DFT results

According to HSE06 defect energies with mass action, MoS2, doped with 10^20.5 cm⁻³ Ta, grown at 1100 °C with anion share 0.9 (remark: an upper limit) has a log10 of the compensating charge per cm³ of 12.
According to VASP (PBEsol with hybrid band edges), 10^20.46 cm⁻³ Nb-doped WS$_{2}$ from growth at 1100 °C and anion share 1 (remark: an upper limit) has a log10 of the compensating charge per cm³ of 12.
At the VASP (PBEsol) level, WSe2, doped with 10^20.56 cm⁻³ Nb, grown at 650 °C with anion share 0.3 (remark: an upper limit) shows a log10 of the compensating charge per cm³ of 12.
According to HSE (33% exact exchange) defect energies with PBEsol corrections in mass action, 10^17 cm⁻³ Zn-doped GaAs from growth at 550 °C and anion share 0.3 (remark: an upper limit) has a log10 of the compensating charge per cm³ of 12.